First-principles data

- cubic Ni-Au-Ag compound Ni2AuAg [Fm-3m, cubic]: GAM lowest optical phonon at the zone centre (negative if imaginary) 131.6 cm⁻¹
- tetragonal barium gallium oxide Ba3Ga2O6 [I4/mmm, tetragonal], lattice fixed to that of Sr3Ga2O6: DFT-LDA lowest optical phonon at the zone centre (negative if imaginary) 68.91 cm⁻¹
- tetragonal ordered AlAs0.5Sb0.5 [I-42d, tetragonal], under biaxial strain of -1.2% in the (001) plane: r²SCAN lowest optical phonon at the zone centre (negative if imaginary) 83.03 cm⁻¹, mean lattice thermal conductivity at 300 K 43.04 W/(m K), lattice thermal conductivity across the c axis at 300 K 43.21 W/(m K), lattice thermal conductivity along the c axis at 300 K 42.69 W/(m K), mean lattice thermal conductivity at 300 K with a single isotope of each element 43.99 W/(m K)
- rhombohedral ZnPb6STe6 [R3m, rhombohedral]: GGA-PBEsol lowest optical phonon at the zone centre (negative if imaginary) 23.28 cm⁻¹